DFT results

WSbO4 (Pnc2), on the lattice of WBiO4 by PBEsol -> density of states within about 0.4 eV of the Fermi level 0.338 states/eV per atom, highest zone-centre vibration of the computed cell 911.6 cm⁻¹
Nb$_{2}$TiSnS$_{8}$ (P$\bar{1}$) by r²SCAN -> density of states within about 0.4 eV of the Fermi level 0.422 states/eV per atom
HfNiCuAl (Imm2) by r²SCAN -> density of states within about 0.4 eV of the Fermi level 0.430 states/eV per atom, highest zone-centre vibration of the computed cell 295.1 cm⁻¹
ZnGa$_{3}$N$_{4}$ (P$\bar{4}$3m) by PBEsol -> density of states within about 0.4 eV of the Fermi level 0.441 states/eV per atom, highest zone-centre vibration of the computed cell 654.2 cm⁻¹, energy of mixing from ZnN and GaN in the F-43m structure 18.95 meV/atom
SrCu$_{2}$O$_{3}$ (Pmmn), -1.5% uniaxial strain along [001] by r²SCAN -> density of states within about 0.4 eV of the Fermi level 0.297 states/eV per atom, energy relative to the unstrained cell 0.988 meV/atom, uniaxial stress, positive in tension -1.577 GPa
Nb$_{3}$SeS$_{8}$ (C2/m) by rSCAN -> density of states within about 0.4 eV of the Fermi level 0.524 states/eV per atom
MnRh2Sn (I4/mmm) by MS0 -> density of states within about 0.4 eV of the Fermi level 0.272 states/eV per atom, largest spin moment on one atom 4.011 μB
SrMnSn (P4/nmm) by r²SCAN (remark: not the ground state) -> density of states within about 0.4 eV of the Fermi level 0.502 states/eV per atom, spin polarisation near the Fermi level -49.09 %, largest spin moment on one atom 4.472 μB
CdPbGeO$_{4}$ (Pmc2$_{1}$) by mBEEF (remark: doubtful: the cell isn't fully relaxed) -> density of states within about 0.4 eV of the Fermi level 0.118 states/eV per atom
Ti$_{2}$TaMoNb$_{2}$C$_{6}$ (C2), -1.5% biaxial strain in the (001) plane, other dimensions held by r²SCAN -> density of states within about 0.4 eV of the Fermi level 0.314 states/eV per atom, energy relative to the unstrained cell 11.53 meV/atom, mean in-plane stress, positive in tension -11.92 GPa
B$_{7}$N$_{6}$As (R3m) by PBEsol -> density of states within about 0.4 eV of the Fermi level 0.062 states/eV per atom
Ni$_{2}$PtAg$_{3}$Bi$_{6}$ (R$\bar{3}$), +1% biaxial strain in the (0001) plane by optB88-vdW -> density of states within about 0.4 eV of the Fermi level 0.416 states/eV per atom
CdHgSnGeAs4 (I-4) by WC -> density of states within about 0.4 eV of the Fermi level 0.197 states/eV per atom
La3Y3Zn3Al2Ga (Imm2) by r²SCAN -> density of states within about 0.4 eV of the Fermi level 0.685 states/eV per atom, highest zone-centre vibration of the computed cell 232.2 cm⁻¹, energy of mixing from LaYZnAl and LaYZnGa in the F-43m structure -1.356 meV/atom
IrWO4 (I41md) by vdW-DF-C09 -> density of states within about 0.4 eV of the Fermi level 0.449 states/eV per atom, largest spin moment on one atom 0.000 μB
Sc$_{2}$HfZrTi$_{4}$Sb$_{4}$ (Amm2) by MS0 -> density of states within about 0.4 eV of the Fermi level 0.785 states/eV per atom